O2 as a molecular interstitial in an amorphous oxide with cation composition In:Ga = 3:1, at a site beside a void where it rests at charge 0 as a triplet O2 molecule, with O bonded to In at 2.57 Å, and O bonded to In at 2.47 Å | HISS (remark: a learned potential made the glass; not checked against measurements, and a related check on crystals missed; one site in one model) | effective correlation energy U: 0.35 eV
interstitial O in amorphous In-Zn oxide (In:Zn = 1:2), at a site where it rests at charge 0 as a peroxide ion, with O bonded to Zn at 2.04 Å, Zn at 2.05 Å, Zn at 2.11 Å, and O bonded to Zn at 2.01 Å, Zn at 2.02 Å | HISS (remark: a learned potential made the glass; not checked against measurements, and a related check on crystals missed; a single hole may be bound too weakly; one site in one model) | effective correlation energy U: -0.94 eV
an O vacancy near the interface of Al2O3 on GaN(0001), 4.8 Å into the amorphous Al2O3 from interface 1, the Ga face, (0001), of GaN against Al2O3, at a site bonded to 3 Al | TASK (remark: one site in one model; not converged with the cell's size; a lower structure may be missing; the same calculation in HSE06 missed its lab check) | effective correlation energy U (charge +1): -0.18 eV
an O vacancy near the interface of amorphous SiO2 on amorphous InGaZnO4 (model 2), 2.1 Å into the amorphous InGaZnO4 from interface 2, at a site bonded to 1 Ga + 2 In + 1 Zn | HSE06 (remark: one site in one model; not converged with the cell's size; a charge may be bound only by the small cell; a lower structure may be missing; this method missed its lab check) | effective correlation energy U (charge +1): -1.62 eV
Si-on-C substitutional center near the interface of SiO2 with the polar basal planes of 4H-SiC, 6.4 Å into the 4H-SiC from interface 1, the Si face, (0001), of 4H-SiC against SiO2, at a site bonded to 4 Si | HISS (remark: one site in one model; the same calculation in HSE06 missed its lab check) | effective correlation energy U (charge +1): 0.68 eV
interstitial O2 in amorphous InGaZnO_x (In:Ga:Zn = 2:1:2), at a site beside a void where it rests at charge 0 as a triplet O2 molecule, with O bonded to no metal, and O bonded to Zn at 2.44 Å | DD-PBE0 (remark: a learned potential made the glass; not checked against measurements, and a related check on crystals missed; one site in one model; includes a lasting rearrangement of the glass) | effective correlation energy U: 0.54 eV
nitrogen-on-oxygen substitutional defect in InGaZnO4 (amorphous, 3 K/ps cooling), at an O site originally bonded to Ga at 1.84 Å, In at 2.06 Å, In at 2.12 Å | r²SCAN (remark: a learned potential made the glass; not checked against measurements, and a related check on crystals missed; a single hole may be bound too weakly; one site in one model) | effective correlation energy U: 0.38 eV
holes self-trapped as a peroxide in the +2 charge state in amorphous indium gallium oxide (In:Ga atomic ratio 1:2), on atoms within a few Å of an O site at the top of the valence band, originally bonded to Ga at 1.85 Å, Ga at 1.89 Å, Ga at 1.92 Å | DD-PBE0 (remark: a learned potential made the glass; not checked against measurements, and a related check on crystals missed; a single hole may be bound too weakly; one site in one model) | effective correlation energy U: -0.87 eV